Simulation summary

Within r2SCAN, a neutral H interstitial in Ti4MoC4N [R-3m] (40-atom cell) is found to have a maximum host-atom displacement Δr_max of 0.145 Å. A neutral Co interstitial in Zr3CoPtNiAl3 [P3] (27-atom cell) was studied in r2SCAN, where its maximum host-atom displacement Δr_max equals 0.460 Å. Within r2SCAN, a neutral Ga interstitial in Ga6PAs4Sb [Cm] (36-atom cell) is found to have a maximum host-atom displacement Δr_max of 0.132 Å. Within r2SCAN, a neutral As interstitial in In4PAsSb2 [I-42m] (32-atom cell) is found to have a maximum host-atom displacement Δr_max of 1.323 Å. Sᵢ⁰ in CdS₂Zn [P4̄m2] (32-atom simulation cell) was studied in r2SCAN, where its maximum host-atom displacement Δr_max equals 1.104 Å. Nᵢ⁰ in AuCu₂Pd₅ [I4/mmm] (32-atom simulation cell) was studied in r2SCAN, where its maximum host-atom displacement Δr_max equals 0.096 Å. V_In⁰ in AlInO₂ [R3̄m] (28-atom simulation cell) was studied in r2SCAN, where its maximum host-atom displacement Δr_max equals 0.060 Å. A neutral Bi interstitial in ScZrBi [I4/mmm] (30-atom cell) was studied in r2SCAN, where its maximum host-atom displacement Δr_max equals 0.650 Å.